Zn₄TaNbN₆ (space group C2, monoclinic) | HISS (remark: without LO-TO splitting) | top optical phonon 831 cm-1
Mg₂YSi₂ (space group P4/mmm, tetragonal), (001)-plane biaxial strain: -0.8% | HSEsol (remark: without LO-TO splitting) | top optical phonon 498 cm-1
Fe₅Ni (space group P4/mmm, tetragonal) | HSE06 (remark: not the ground state; without LO-TO splitting) | top optical phonon 272 cm-1
RaS₂ (space group C2/c, monoclinic) | r2SCAN (remark: without LO-TO splitting) | top optical phonon 474 cm-1
GdGa₃O₆ (space group R3, rhombohedral), uniaxially strained by +2.4% along [0001], zero transverse strain | PBEsol (remark: without LO-TO splitting) | top optical phonon 643 cm-1
anti-NiAs-type NbN, -1.5% [11̄00] uniaxial strain | HSE06 (remark: without LO-TO splitting) | top optical phonon 700 cm-1
L12 Ni₃Fe, -1% [110] uniaxial strain | EAM (force field) (remark: without LO-TO splitting) | top optical phonon 316 cm-1
CaAg₂In (space group Fm3̄m, cubic) | LDA (remark: without LO-TO splitting) | top optical phonon 213 cm-1
chalcopyrite CuAlSe₂ (space group I4̄2d, tetragonal), +0.75% [110] uniaxial strain | LC-ωPBE (remark: without LO-TO splitting) | top optical phonon 391 cm-1
KLiNb2O6 (space group R3m) | PBEsol (remark: without LO-TO splitting) | top optical phonon 913 cm-1
ordered Si₁.₅Ge₀.₅C₃ (space group Cm, monoclinic), (100)-plane biaxial strain: -0.75% | r2SCAN (remark: without LO-TO splitting) | top optical phonon 976 cm-1
fluorite-type PtSn₂ (space group Fm3̄m, cubic), (110)-plane biaxial strain: +2.4%, cell clamped out of plane | r2SCAN (remark: without LO-TO splitting) | top optical phonon 132 cm-1
ordered MgS₀.₆Te₀.₄ (space group I4̄m2, tetragonal) | PBEsol (remark: without LO-TO splitting) | top optical phonon 345 cm-1
In₃GaAs₃Sb (space group Pm, monoclinic), -1.5% [001] uniaxial strain | PBEsol (remark: doubtful: differences from other cells or methods may come from unequal k-meshes, smearings or other settings; without LO-TO splitting) | top optical phonon 224 cm-1
PdAuIn₂ (space group P3̄m1, trigonal), (0001)-plane biaxial strain: -1.5% | HSE06 (remark: without LO-TO splitting) | top optical phonon 183 cm-1
MgZnSn2As4 (space group I-4), +2% biaxial strain in the (100) plane | PET-OMat-S (machine-learned potential) (remark: without LO-TO splitting) | top optical phonon 282 cm-1